First-principles data

Within DFT (r2SCAN), Mg₃Zr on an a-HfO₂ substrate (remark: a learned potential made the glass) is found to have a work function of the parted electrode of 3.39 eV.

Bi₂O₂Se (112) [I4/mmm] on top of WSe₂ (0001) [P6₃/mmc] was studied in r2SCAN+rVV10, where its work of separation equals 0.375 J/m², its shortest distance across equals 3.36 Å and its interface dipole equals 0.0168 eV.

a TbAs (100) [Fm3̄m]/RbDyS₂ (0001) [R3̄m] stack was studied in r2SCAN+rVV10 with HSE06 band edges (remark: this method failed a lab check: a barrier's change between two metals on one substrate; 4f levels left out), where its electron barrier equals 2.86 eV and its hole barrier equals 0.281 eV.

Within r2SCAN+rVV10 with HSE06 band edges, a BaSnF₆ (011̄2) [R3̄]/SiO₂ (001) [I4̄2d] junction, lattice match 2 is found to have a valence offset (film less substrate) of -1.59 eV and a conduction offset (film less substrate) of -1.66 eV.

a Ta (110) [Im3̄m]/CaSc₂O₄ (001) [Pnma] stack was studied in r2SCAN+rVV10 with HSE06 band edges (remark: this method failed a lab check: a barrier's change between two metals on one substrate), where its electron barrier equals 1.11 eV and its hole barrier equals 4.09 eV.

a La₂Si₂O₇ (100) [P2₁/c]/BaAgSb (0001) [P6₃/mmc] junction was studied in r2SCAN+rVV10 with HSE06 band edges, where its valence offset (film less substrate) equals -5.11 eV and its conduction offset (film less substrate) equals 1.49 eV.

BaSrTi₂O₆ (100) [I4mm] [perovskite (110)] on top of CdZnTe₂ (100) [P4̄m2] [zincblende (110)] was studied in r2SCAN+rVV10, where its work of separation equals 0.642 J/m², its shortest distance across equals 1.95 Å and its interface dipole equals -0.956 eV.

CdS (110) [F4̄3m] on top of InGaP₂ (100) [P4̄m2] [zincblende (110)] was studied in r2SCAN+rVV10, where its work of separation equals 1.50 J/m², its shortest distance across equals 2.35 Å and its interface dipole equals -0.122 eV.

GaTa on amorphous HfO2 was studied in DFT (r2SCAN) (remark: a learned potential made the glass), where its work function of the parted electrode equals 4.37 eV and its unrelaxed work of separation equals 1.28 J/m².

a vertical YOI/Bi₂Se₃ heterostructure of monolayers was studied in r2SCAN+rVV10 with HSE06 band edges, where its electron barrier from the lower sheet into the upper equals 2.97 eV.

In (101) [I4/mmm] on top of YRh₂ (111) [Fd3̄m], lattice match 3 was studied in r2SCAN+rVV10, where its work of separation equals 2.95 J/m², its shortest distance across equals 2.60 Å and its contact potential equals 0.629 eV.

Al₃Ir on an a-HfO₂ substrate was studied in DFT (r2SCAN) (remark: a learned potential made the glass; this method failed a lab check: effective work function on HfO₂), where its effective work function equals 3.55 eV.

Within r2SCAN+rVV10, Pm-3n Nb3Au(100) on R-3m Bi(01-12) is found to have a work of separation of 2.33 J/m², a shortest distance across of 2.83 Å and a contact potential of -0.259 eV.

SnO₂ (100) [P4₂/mnm] on top of AlInP₂ (100) [P4̄m2] [zincblende (110)], lattice match 2 was studied in r2SCAN+rVV10, where its work of separation equals 1.70 J/m², its shortest distance across equals 1.70 Å and its interface dipole equals 0.341 eV.

Within DFT (r2SCAN), AlRe on an a-HfO₂ substrate (remark: a learned potential made the glass) is found to have a work function of the parted electrode of 4.21 eV and a unrelaxed work of separation of 2.27 J/m².

Within r2SCAN+rVV10 with HSE06 band edges, CdCl2 on SnSe2 is found to have an electron barrier from the lower sheet into the upper of 1.50 eV.